With PBE0-D3(BJ)//ωB97X-D3(BJ), we obtain for gaseous NCl2⁺ (singlet, cation of: nitrogen dichloride) a relative electronic energy of the triplet (singlet = 0) of 0.36 eV.